First-principles data

cubic perovskite LiSrF3 / DFT-r2SCAN / magnetization M: 0.00 μB per atom
Rb2BaCrI6 (space group P2_1/c, monoclinic) / r2SCAN+rVV10 (remark: the magnetic order is undecided) / magnetization M: 0.40 μB per atom
MgH(BH4) (space group P2_12_12_1, orthorhombic) / DFT-r2SCAN / magnetization M: 0.00 μB per atom
LuNi2Si2 (space group I4/mmm, tetragonal) / DFT-r2SCAN / magnetization M: 0.00 μB per atom
RbPt2Te3 (space group R-3m, rhombohedral) / r2SCAN+rVV10 / magnetization M: 0.00 μB per atom
Li4O(SO4) (space group C2, monoclinic) / r2SCANh / magnetization M: 0.00 μB per atom
LiCoMnO4 (space group Imma, orthorhombic) / DFT-r2SCAN / magnetization M: 0.00 μB per atom
MgCrAs2 (space group I-42d, tetragonal) / DFT-PBE / magnetization M: 0.50 μB per atom
BaAl2NF5 (space group Immm, orthorhombic) / DFT-r2SCAN / magnetization M: 0.00 μB per atom
(Se2S6)(I2) (space group P2/c, monoclinic) / r2SCAN+D4 / magnetization M: 0.00 μB per atom
RbNaCu2O4 (space group Pmmn) / r2SCAN+rVV10 / magnetization M: 0.00 μB per atom
NaV2O4 (space group C2/m) / r2SCAN+U (remark: the magnetic order is undecided) / magnetization M: 0.43 μB per atom